Simulation summary

TaOBr3 (space group P21/m) | DFT-r2SCAN | bulk elastic modulus: 12 GPa
rhombohedral Ag4Sn (space group R-3m) | r2SCAN+rVV10 | bulk elastic modulus: 91 GPa